{"formula": "m-zirconium(IV) oxide", "case": "carbon–lanthanum defect pair (C_O–La_Zr), charge 0, spin 1/2, on the O site with 4 Zr at a mean 2.21 Å, about C1 symmetry, nucleus: La with 6 O at 2.25 to 2.46 Å and 1 C at 2.57 Å, part of the defect, 2.57 Å from the atom with the most spin", "xc": "DD-PBE0 on HSE06 geometries", "Voronoi atomic spin population ρ [electrons]": 0.028}
{"formula": "pristine aluminum (111) substrate", "case": "Cl atom (bonded to Ta; Cl-Ta 2.37 Å) of intact adsorbed TaCl5, coverage 0.91 per nm²", "xc": "r2SCAN ΔSCF on r2SCAN+rVV10 geometries", "remark": "not checked against measurements; a charge-transfer final state, so the main line may lie higher", "ΔE_B(Cl 2p3/2) + Φ(adsorbate-free surface), relative to the average over 5 Cl bonded to Ta in gaseous TaCl5 [eV]": -4.53, "final-state (screening) part of the Cl 2p3/2 shift (relative to Cl bonded to Ta in gaseous TaCl5, a mean over 5 such atoms, after adding the adsorbate-free surface's work function) [eV]": -2.12}
{"formula": "Ir(cyclo[CCHCHCHCH])(CH2CHCHCH2)/Ir(100)", "xc": "RPBE//rev-vdW-DF2", "remark": "the same calculation in rev-vdW-DF2 missed its lab check; an adsorbate's ring lies on the surface, and has nearly left its metal", "formation energy referenced to solid Ir and gas-phase CH4 and H2 [eV]": 9.56}
{"formula": "TMS-silylated amorphous SiO2 with 2.1 O-SiMe3 and 2.1 OH per nm²", "case": "O atom (in C4H8O; bonded to C, and to Si of the surface) of reacted butanal (turned into C5H11O (with CH3 from the slab, on Si)), coverage 0.69 per nm²", "xc": "HSE06 ΔSCF on r2SCAN+rVV10 geometries", "remark": "its lab check passed, but had no case like this; one small patch, and a learned potential made the glass; the surface is metastable, as it has a lower form; other products may be lower", "binding energy E_b of the oxygen 1s level with respect to the vacuum level of the surface without adsorbates (calibrated to one measured line) [eV]": 536.51, "ΔBE(O 1s) vs. the substrate peak [eV]": -1.03}
{"formula": "hydroxyl-terminated α-Al2O3(0001) at a bridging OH coverage of 15.3 nm⁻²", "case": "N atom (bonded to 2 C and In; accepting an H bond from O; one of 3 alike) of intact adsorbed In(NMe2)3, coverage 0.73 per nm²", "xc": "r2SCAN ΔSCF on r2SCAN+rVV10 geometries", "remark": "its lab check passed, but had no case like this", "binding energy E_b of the nitrogen 1s level with respect to the vacuum level of the surface without adsorbates (calibrated to one measured line) [eV]": 402.29}
{"formula": "β-Ga2O3", "sg": "C2/m", "case": "Li on Ga's site next to Ti on Ga's site, charge 0, spin 1/2, on the Ga site with 4 O at a mean 1.84 Å and the Ga site with 6 O at a mean 2.00 Å, about C1 symmetry, nucleus: Ti with 6 O at 1.75 to 2.21 Å, part of the defect, 4.52 Å from the atom with the most spin", "xc": "PBEsol on HSE06 geometries", "Voronoi atomic spin population ρ [electrons]": 0.000}
{"formula": "the gas-phase ligand exchange GeCl(CH3)3 + Al(CH3)3 → Ge(CH3)4 + Al(CH3)2Cl", "xc": "PBE0-D3(BJ)//ωB97X-D3(BJ)", "remark": "not checked against measurements", "enthalpy of reaction at 298 K [kJ mol⁻¹]": -64.2}
{"formula": "amorphous Ga-Zn oxide (Ga:Zn = 1:1)", "case": "O atom (bonded to 2 Ga and 1 Zn; 2.73 Å from the defect) at interstitial H (charge -1; as H on metal; nearest metals Zn at 1.7 Å, Zn at 1.8 Å, Ga at 3.0 Å, Ga at 3.1 Å and Ga at 3.1 Å)", "xc": "r2SCAN meta-GGA", "remark": "not checked against measurements; a learned potential made the glass; usually not the lowest form at this charge; without the cell's charged background, about 0.2 eV higher per unit of positive charge; with the core hole its sign may differ", "O 1s binding energy shift in the initial-state approximation, relative to the O mean in the pristine film [eV]": -0.08, "defect-induced initial-state shift in the O 1s binding energy of the same atom [eV]": -0.26}
{"formula": "CH3CH2I adsorbed on Mo(110) precovered with 1.1 PhMe per nm²", "case": "1.75 nm² cell", "xc": "rev-vdW-DF2", "net Bader charge of the adsorbate [e]": -0.15, "change in work function due to adsorption [eV]": -0.33, "highest unscaled harmonic adsorbate frequency ω_max [cm-1]": 3035}
{"formula": "non-crystalline In2O3", "case": "one He atom, at one cell's lowest site, centred 2.6 Å from the nearest atom of the undisturbed glass, closest contact He to O 2.62 Å, at rest", "xc": "r2SCAN+rVV10", "remark": "a learned potential made the glass", "highest harmonic normal-mode frequency of the gas species with the glass network fixed [cm-1]": 290, "2nd largest harmonic wavenumber of the guest species with the host immobilized [cm-1]": 200, "3rd highest harmonic frequency of the guest (host atoms fixed) [cm-1]": 140}
{"formula": "cubic nickel monoaluminide (NiAl)", "sg": "Pm-3m", "case": "defect complex of Mn_Al with off-centre O_Ni, CsCl type structure, 108-site supercell, 2.11 Å apart, on lattice sites 2.48 Å apart, sharing 3 host neighbours, O beside 3 Al and 1 Ni", "xc": "r2SCAN meta-GGA", "local magnetic moment on Mn [μ_B]": 3.83, "local magnetic moment on O [μ_B]": 0.03}
{"formula": "α-quartz germanium(IV) oxide", "sg": "P3_121", "case": "vacancy–hydrogen defect pair (v_Ge–H_i), charge -1, C1 symmetry, atom: the defect's O, with 1 O and 1 Ge as neighbours", "xc": "r2SCAN meta-GGA", "O-O-Ge angle [deg]": 111}
{"formula": "hydroxylated wurtzite ZnO(0001) (5.6 bridging OH/nm²)", "case": "Cl atom (bonded to Zn of the surface) of reacted SiH2Cl2 (split into ClH2Si (on O) and Cl (on Zn)), coverage 0.92 per nm²", "xc": "HSE06 ΔSCF on r2SCAN+rVV10 geometries", "remark": "its lab check passed, but had no case like this; the slab has an unscreened polarization field; the slab's own field lowers the top's lines by roughly 0.2 eV against the substrate's; other products may be lower", "binding energy E_b of the chlorine 2p3/2 level with respect to the vacuum level of the surface without adsorbates (calibrated to one measured line) [eV]": 201.46}
{"formula": "heavily doped ZnSe (F-43m) with 1.56% substitution of Zn by In ([In] = 3.4×10²⁰ cm⁻³)", "case": "periodic array of neutral dopants, at the undoped r2SCAN lattice, no spin-orbit coupling", "xc": "TASK on r2SCAN geometries", "remark": "not checked against measurements; its carriers are neither clearly free nor bound", "ΔE_VBM (doped minus undoped, host cores aligned) [eV]": -0.006, "retained spectral weight at the valence band maximum (VBM) [%]": 99, "atom-projected weight of In at the valence band edge E_V [%]": 0.2, "VB edge exchange splitting (minority spin minus majority spin) [eV]": 0.006}
{"formula": "trigonal Ni2Al3", "sg": "P-3m1", "case": "vacancy-mediated migration of magnesium, on Al's site, paired with a vacancy of Al", "xc": "r2SCAN meta-GGA", "remark": "in the lowest pair an atom of Ni has filled the Al vacancy and left its own site empty", "net atomic charge of Mg from Bader analysis, lowest-energy state [e]": 1.54, "Mg magnetic moment in the lowest-energy configuration [μ_B]": 0, "relaxation volume in the lowest-energy state [Å³]": -3.0, "shortest Mg-Ni distance in the lowest-energy state [Å]": 2.54, "shortest Mg-Al distance in the lowest-energy state [Å]": 2.89}
{"formula": "the reaction CH* → C* + H* on Rh(100)", "xc": "RPBE//rev-vdW-DF2", "E_a from the adsorbed reactant [eV]": 0.73}
{"formula": "a single Si adatom on Ru(0001), with a full layer of H in fcc hollows", "xc": "r2SCAN+rVV10", "closest H separation at the diffusion saddle point (lowest-barrier hop) [Å]": 1.89, "h_TS of the easiest hop (zero at the clean surface's outermost atom) [Å]": 0.98, "atoms-in-molecules (AIM) charge at the saddle point of the minimum-barrier hop [e]": 0.71, "magnitude of the adatom's Hirshfeld magnetic moment (spin only) at the easiest hop's transition state [μ_B]": 0.00}
{"formula": "gallium(III) antimonide-I", "case": "vacancy on the Sb sublattice, charge +3, no free-carrier scattering, 1e20 defects/cm³", "xc": "r2SCAN + T-matrix and Boltzmann transport", "remark": "this method missed its lab check on dopants that give free carriers; the defect's scattering is probably a little low; a lower structure may have been missed; this charge state may not be the stable one", "avg. phonon-defect relaxation rate 1/τ_def (f = 0.5 THz) [ns⁻¹]": 1.2, "avg. phonon-defect relaxation rate 1/τ_def (f = 1 THz) [ns⁻¹]": 27, "avg. phonon-defect relaxation rate 1/τ_def (f = 1.5 THz) [ns⁻¹]": 140, "avg. phonon-defect relaxation rate 1/τ_def (f = 2 THz) [ns⁻¹]": 110, "avg. phonon-defect relaxation rate 1/τ_def (f = 3 THz) [ns⁻¹]": 78}
{"formula": "Si(100)-(2×1) with two H atoms per dimer, one at each end", "case": "surface Si atom (bonded to 2 Si, and to O and Cl of the adsorbate; 0.6 Å above the adsorbate-free surface's top heavy atom) beside intact adsorbed MoOCl4, coverage 0.85 per nm²", "xc": "r2SCAN ΔSCF on r2SCAN+rVV10 geometries", "remark": "its lab check passed, but had no case like this; partly dissociated, with a bond stretched by over 18%; at best metastable, as a reacted form is lower; a bond of the surface opens", "binding energy E_b of the silicon 2p3/2 level with respect to the vacuum level of the surface without adsorbates (calibrated to one measured line) [eV]": 105.77, "ΔBE(Si 2p3/2) vs. the substrate peak [eV]": 1.92, "initial-state contribution to the Si 2p3/2 core-level shift relative to the substrate peak [eV]": 1.46, "final-state (screening) contribution to the Si 2p3/2 binding energy shift from the substrate line [eV]": 0.46}
{"formula": "ZrO2:(La,Nb) in the polar Pca2₁ phase, on 6.25% and 6.25% of cation sites respectively", "case": "(001) film at +2% biaxial strain, one quasi-random Zr28La2Nb2O64 cell, uniform polarization reversal through the tetragonal structure", "xc": "r2SCAN+rVV10", "remark": "not checked against measurements; the path passes a structure below both polar states; the tetragonal structure is no minimum here, so the path may pass by others", "activation barrier for ferroelectric switching [meV per formula unit]": 15.5}
{"formula": "amorphous ternary oxide containing indium and zinc in a mole ratio of 2 to 1", "case": "O atom (bonded to 4 In; 3.34 Å from the defect) at interstitial H (charge -1; as a hydroxyl; nearest metals In at 2.2 Å, In at 2.5 Å, Zn at 2.5 Å, In at 2.9 Å and Zn at 3.2 Å)", "xc": "LAK on r2SCAN geometries", "remark": "such values missed their lab check; a learned potential made the glass; it may ionize in a larger cell; metals trap two of the electrons, and in HSE06 such forms are almost never as stable as charge +1", "¹⁷O quadrupolar coupling constant C_Q [MHz]": 1.47}
{"formula": "wurtzite gallium mononitride", "case": "iron–germanium defect pair (Fe_Ga–Ge_Ga), charge +1, spin 5/2, about Cs symmetry, nucleus: N with 3 Ga at 1.94 to 1.95 Å and 1 Fe at 1.95 Å, 1.95 Å from the atom with the most spin, mean of 2 alike", "xc": "HSE06 hybrid DFT", "principal component of A(¹⁴N) with the smallest absolute value [MHz]": 3.72, "intermediate-magnitude principal value of the ¹⁴N hyperfine tensor [MHz]": 3.91, "principal ¹⁴N hyperfine coupling constant of largest magnitude [MHz]": 6.88, "core contribution to A_iso(¹⁴N) [MHz]": -1.63}
{"formula": "gaseous VH(NHMe)3", "case": "name: hydridotris(methylamido)vanadium", "xc": "ωB97M-V//ωB97X-D3(BJ)", "energy change of the cation on relaxation from the neutral geometry [eV]": -0.77}
{"formula": "cubic lanthanum sesquioxide", "sg": "Ia-3", "case": "palladium-for-lanthanum substitution, on the 8a site with 6 O neighbours at a mean 2.45 Å", "xc": "r2SCAN meta-GGA", "remark": "the spin is unsure", "unpaired-spin count for q = +2": 1, "unpaired-spin count for q = +1": 0.0, "unpaired-spin count for q = 0": 1, "unpaired-spin count for q = -2": 1, "unpaired-spin count for q = -3": 0.0, "m_loc(Pd), q = +2, PAW-sphere projection [μ_B]": 0.30}